{"formula": "bare molybdenum(110)", "case": "reaction pyrrole → C4H4N* + H* (by C-H scission), 1.12 nm² periodic slab, gas held at 10 Pa", "xc": "transition-state theory on r2SCAN+rVV10", "remark": "this method missed its lab check on sticking probabilities; assumes that the H is carried off", "log10(r_net / s⁻¹) per site at 150 °C, competing reactions neglected": 4.3, "log10(r_net / s⁻¹) per site at 250 °C, competing reactions neglected": 4.4, "log10(r_net / s⁻¹) per site at 350 °C, competing reactions neglected": 4.4, "log10(r_net / s⁻¹) per site at 450 °C, competing reactions neglected": 4.4}
{"formula": "bare ruthenium(0001)", "case": "reaction HfCp(NMe2)3 → Hf(C5H5)(NMe2)2* + NMe2* (HfCp(NMe2)3 = (cyclopentadienyl)tris(dimethylamido)hafnium) at a full inhibitor layer of butanethiol (bound by BuSH → C4H9S* + ½ H2; 5.7 per nm²), less one molecule per cell,, 1.57 nm² periodic slab, gas held at 10 Pa", "xc": "transition-state theory on optB88-vdW//r2SCAN+rVV10", "remark": "not checked against measurements; from a constrained structure, not a true saddle; the final products' energy is unknown; with estimated vibrations", "log10(r_net / s⁻¹) per site at 150 °C, competing reactions neglected": -56.9, "log10(r_net / s⁻¹) per site at 250 °C, competing reactions neglected": -47.3, "log10(r_net / s⁻¹) per site at 350 °C, competing reactions neglected": -40.8}
{"formula": "amorphous SiO2 surface bearing 4.1 OH groups per nm²", "case": "reaction Mo(CO)6 → Mo(CO)5* + CO at a full inhibitor layer of acetic acid (bound by AcOH + OH* → C2H3O2* + H2O; 3.4 per nm²), 1.45 nm² periodic slab, gas held at 10 Pa", "xc": "transition-state theory on optB88-vdW//r2SCAN+rVV10", "remark": "not checked against measurements; one patch of a glass that a learned potential made; the slab has a lower form; with estimated vibrations", "log10(r_net / s⁻¹) per site at 150 °C, competing reactions neglected": -7.5, "log10(r_net / s⁻¹) per site at 250 °C, competing reactions neglected": -6.1, "log10(r_net / s⁻¹) per site at 350 °C, competing reactions neglected": -5.1}
{"formula": "amorphous Si3N4 with surface densities of 4.3 NH2 and 4.3 NH per nm²", "case": "reaction Ru(chd)(CO)3 → RuC9H8O3(NH2)* (in which the surface's Si-N bond parts, with what it took from the surface in brackets; Ru(chd)(CO)3 = tricarbonyl(1,3-cyclohexadiene)ruthenium) at a full inhibitor layer of acetic acid (bound by AcOH + NH2* → C2H3O2* + NH3; 4.3 per nm²), less one molecule per cell,, 1.16 nm² periodic slab, gas held at 10 Pa", "xc": "transition-state theory on HSE06-D3(BJ)//r2SCAN+rVV10", "remark": "not checked against measurements; its edge-sharing tetrahedra may be unusually reactive; one patch of a glass that a learned potential made; the product can fall back, so it assumes a further step that takes 1 s; the slab has a lower form; with estimated vibrations", "log10(r_net / s⁻¹) per site at 150 °C, competing reactions neglected": -10.9, "log10(r_net / s⁻¹) per site at 250 °C, competing reactions neglected": -9.5, "log10(r_net / s⁻¹) per site at 350 °C, competing reactions neglected": -9.0}
{"formula": "TiN (100), bare", "case": "reaction [C4H10O3P]* + Ru(PhEt)(Et-chd) → [C4H10O3P]Ru(PhEt)* + Et-chd (Ru(PhEt)(Et-chd) = (1-ethyl-1,4-cyclohexadiene)(ethylbenzene)ruthenium) at a full inhibitor layer of butylphosphonic acid (bound by BuPO3H2 → PC4H10O3* + ½ H2; 5.6 per nm²), less one molecule per cell,, 1.78 nm² periodic slab, gas held at 10 Pa", "xc": "transition-state theory on r2SCAN+rVV10", "remark": "not checked against measurements; from a constrained structure, not a true saddle; its electronic state is in doubt; the final products' energy is unknown; with estimated vibrations", "log10(r_net / s⁻¹) per site at 150 °C, competing reactions neglected": -64.1, "log10(r_net / s⁻¹) per site at 250 °C, competing reactions neglected": -52.1, "log10(r_net / s⁻¹) per site at 350 °C, competing reactions neglected": -43.9}
{"formula": "clean germanium (100) surface with p(2×2) ordering of buckled dimers", "case": "reaction SiH3Cl → SiH3* + Cl*, 1.28 nm² periodic slab, gas held at 10 Pa", "xc": "transition-state theory on optB88-vdW//r2SCAN+rVV10", "remark": "r2SCAN+rVV10 missed its lab check on sticking probabilities; a by-product's leaving isn't counted; a lower path may exist; the product can fall back, so it assumes a further step that takes 1 s", "log10(r_net / s⁻¹) per site at 150 °C, competing reactions neglected": 0.9, "log10(r_net / s⁻¹) per site at 250 °C, competing reactions neglected": -0.6, "log10(r_net / s⁻¹) per site at 350 °C, competing reactions neglected": -2.2, "log10(r_net / s⁻¹) per site at 450 °C, competing reactions neglected": -3.4}
{"formula": "amorphous Ta2O5 surface bearing 4.7 OH groups per nm²", "case": "reaction O-H* + HfCp(OMe)3 → O-Hf(C5H5)(OMe)2* + MeOH (HfCp(OMe)3 = (cyclopentadienyl)trimethoxohafnium), 1.27 nm² periodic slab, gas held at 10 Pa", "xc": "transition-state theory on ωB97M-V//r2SCAN+rVV10", "remark": "r2SCAN+rVV10 missed its lab check on sticking probabilities; includes a rearrangement of the surface; one patch of a glass that a learned potential made; the slab has a lower form; with estimated vibrations", "log10(r_net / s⁻¹) per site at 150 °C, competing reactions neglected": 4.1, "log10(r_net / s⁻¹) per site at 250 °C, competing reactions neglected": 4.1, "log10(r_net / s⁻¹) per site at 350 °C, competing reactions neglected": 4.1, "log10(r_net / s⁻¹) per site at 450 °C, competing reactions neglected": 4.0}
{"formula": "bare tungsten(110)", "case": "reaction [S]* + Ta(NtBu)(NMe2)3 → NMe2* + [S]Ta(NtBu)(NMe2)2 (Ta(NtBu)(NMe2)3 = (tert-butylimido)tris(dimethylamido)tantalum) at a full inhibitor layer of butanethiol (bound by BuSH → C4H9* + S* + ½ H2; 2.7 per nm²), less one molecule per cell,, 1.48 nm² periodic slab, gas held at 10 Pa", "xc": "transition-state theory on r2SCAN+rVV10", "remark": "not checked against measurements; with estimated vibrations", "log10(r_net / s⁻¹) per site at 150 °C, competing reactions neglected": -30.8, "log10(r_net / s⁻¹) per site at 250 °C, competing reactions neglected": -24.5, "log10(r_net / s⁻¹) per site at 350 °C, competing reactions neglected": -20.3}
{"formula": "Si(100)-(2×1), with one Cl on each dimer atom", "case": "reaction HfCl4 → HfCl4 (which only trades Cl with the surface, and is left with no bond to it), 1.18 nm² cell, gas at 10 Pa", "xc": "transition-state theory on ωB97M-V//r2SCAN+rVV10", "remark": "r2SCAN+rVV10 missed its lab check on sticking probabilities; a product has no bond to the surface, and might desorb; the product can fall back, so it assumes a further step that takes 1 s", "log10(r_net / s⁻¹) per site at 150 °C, competing reactions neglected": -8.9, "log10(r_net / s⁻¹) per site at 250 °C, competing reactions neglected": -9.5, "log10(r_net / s⁻¹) per site at 350 °C, competing reactions neglected": -9.9, "log10(r_net / s⁻¹) per site at 450 °C, competing reactions neglected": -10.2}
{"formula": "amorphous HfO2 surface bearing 6.7 OH groups per nm²", "case": "reaction C3H9Si* + H2O → C3H10OSi + H* at a full inhibitor layer of hexamethyldisilazane (bound by SiMe3(NHSiMe3) + H* → SiC3H9* + SiC3H11N; 2.5 per nm²), 1.19 nm² periodic slab, gas held at 10 Pa", "xc": "transition-state theory on ωB97M-V//r2SCAN+rVV10", "remark": "r2SCAN+rVV10 missed its lab check on layers' densities and losses; one patch of a glass that a learned potential made; with estimated vibrations", "log10(r_net / s⁻¹) per site at 150 °C, competing reactions neglected": -13.8, "log10(r_net / s⁻¹) per site at 250 °C, competing reactions neglected": -11.0, "log10(r_net / s⁻¹) per site at 350 °C, competing reactions neglected": -9.2, "log10(r_net / s⁻¹) per site at 450 °C, competing reactions neglected": -7.9}
{"formula": "amorphous WO3 with 4.1 OH per nm² (a model of tungsten's native oxide)", "case": "reaction O-H* + HfCpCl3 → O-Hf(C5H5)Cl2* + HCl (HfCpCl3 = trichloro(cyclopentadienyl)hafnium), 1.46 nm² cell, gas at 10 Pa", "xc": "transition-state theory on rev-vdW-DF2//r2SCAN+rVV10", "remark": "this method missed its lab check on sticking probabilities; a lower path may exist; one patch of a glass that a learned potential made", "log10(r_net / s⁻¹) per site at 150 °C, competing reactions neglected": 2.5, "log10(r_net / s⁻¹) per site at 250 °C, competing reactions neglected": 1.4, "log10(r_net / s⁻¹) per site at 350 °C, competing reactions neglected": 0.8, "log10(r_net / s⁻¹) per site at 450 °C, competing reactions neglected": 0.3}
{"formula": "bare copper(111)", "case": "reaction Hf(NMe2)4 → Hf(NMe2)3* + NMe2* (Hf(NMe2)4 = tetrakis(dimethylamido)hafnium) at a full inhibitor layer of pivalic acid (bound by tBuCOOH → C5H9O2* + ½ H2; 3.4 per nm²), 1.48 nm² periodic slab, gas held at 10 Pa", "xc": "transition-state theory on optB88-vdW//r2SCAN+rVV10", "remark": "not checked against measurements; a higher saddle may lie on the way; an unconfirmed saddle; the inhibitors move aside, over an unknown barrier; the product can fall back, so it assumes a further step that takes 1 s; with estimated vibrations", "log10(r_net / s⁻¹) per site at 150 °C, competing reactions neglected": -38.4, "log10(r_net / s⁻¹) per site at 250 °C, competing reactions neglected": -34.6, "log10(r_net / s⁻¹) per site at 350 °C, competing reactions neglected": -32.0}
{"formula": "amorphous Si2N2O surface terminated with 1.7 NH2, 3.4 OH and 3.4 NH groups per nm²", "case": "reaction O-H* + HfCp(NMe2)3 → O-Hf(C5H5)(NMe2)2* + HNMe2 (HfCp(NMe2)3 = (cyclopentadienyl)tris(dimethylamido)hafnium), 1.18 nm² periodic slab, gas held at 10 Pa", "xc": "transition-state theory on ωB97M-V//r2SCAN+rVV10", "remark": "r2SCAN+rVV10 missed its lab check on sticking probabilities; its edge-sharing tetrahedra may be unusually reactive; one patch of a glass that a learned potential made; the slab has a lower form", "log10(r_net / s⁻¹) per site at 150 °C, competing reactions neglected": 4.1, "log10(r_net / s⁻¹) per site at 250 °C, competing reactions neglected": 4.0, "log10(r_net / s⁻¹) per site at 350 °C, competing reactions neglected": 3.7, "log10(r_net / s⁻¹) per site at 450 °C, competing reactions neglected": 3.0}
{"formula": "bare NiAl(110)", "case": "reaction Hf(NMe2)4 → Hf(NMe2)3* + NMe2* (Hf(NMe2)4 = tetrakis(dimethylamido)hafnium) at a full inhibitor layer of aniline (bound by aniline → C6H6N* + ½ H2; 4.3 per nm²), less one molecule per cell,, 0.92 nm² cell, gas at 10 Pa", "xc": "transition-state theory on rev-vdW-DF2//r2SCAN+rVV10", "remark": "not checked against measurements; a structure isn't fully relaxed; a surface atom is drawn up, over an unknown barrier; crowded by its periodic images; from a constrained structure, not a true saddle; the final products' energy is unknown; with estimated vibrations", "log10(r_net / s⁻¹) per site at 150 °C, competing reactions neglected": -31.2, "log10(r_net / s⁻¹) per site at 250 °C, competing reactions neglected": -26.5, "log10(r_net / s⁻¹) per site at 350 °C, competing reactions neglected": -23.3}
{"formula": "amorphous Al2O3 with 7.2 OH per nm²", "case": "reaction O-H* + butanal → O-(butanal·H)*, 1.11 nm² cell, gas at 10 Pa", "xc": "transition-state theory on HSE06-D3(BJ)//r2SCAN+rVV10", "remark": "r2SCAN+rVV10 missed its lab check on sticking probabilities; includes a surface proton's move; one patch of a glass that a learned potential made; other bonds change too; the product can fall back, so it assumes a further step that takes 1 s; the slab has a lower form; with estimated vibrations", "log10(r_net / s⁻¹) per site at 150 °C, competing reactions neglected": -12.1, "log10(r_net / s⁻¹) per site at 250 °C, competing reactions neglected": -12.6, "log10(r_net / s⁻¹) per site at 350 °C, competing reactions neglected": -13.0, "log10(r_net / s⁻¹) per site at 450 °C, competing reactions neglected": -13.2}
{"formula": "Cu2O(100) slab with 5.6 bridge-bonded OH per nm² (native Cu oxide model)", "case": "reaction O-H* + Ru(chd)(CO)3 → O-Ru(CO)3(chd·H)* (Ru(chd)(CO)3 = tricarbonyl(1,3-cyclohexadiene)ruthenium), 1.43 nm² periodic slab, gas held at 10 Pa", "xc": "transition-state theory on rev-vdW-DF2//r2SCAN+rVV10", "remark": "this method missed its lab check on sticking probabilities; a lower path may exist; the product can fall back, so it assumes a further step that takes 1 s; with estimated vibrations", "log10(r_net / s⁻¹) per site at 150 °C, competing reactions neglected": -16.9, "log10(r_net / s⁻¹) per site at 250 °C, competing reactions neglected": -16.5, "log10(r_net / s⁻¹) per site at 350 °C, competing reactions neglected": -16.2, "log10(r_net / s⁻¹) per site at 450 °C, competing reactions neglected": -16.0}